Calculations on Cu self-diffusion along the Σ3 (112)[1-10] symmetric tilt grain boundary in fcc Cu with PBEsol (remark: the same calculation in r2SCAN missed its lab check) yield a formation energy of the Cu vacancy of 0.86 eV and a formation energy of the Cu self-interstitial of 1.35 eV.